Computed values

monoclinic Sc2CuSi2 (C2/m, #12), gap: HSE06 by Meep, on r2SCAN -> best focus (BF) difference between two pitches on the photomask 7.7 nm, dense-line contrast of the mask 93.5 %